r2SCANh predicts that PbLa<sub>3</sub>Mo<sub>6</sub>O<sub>24</sub> in P1, triclinic has a V/N of 15.0 Å^3/atom.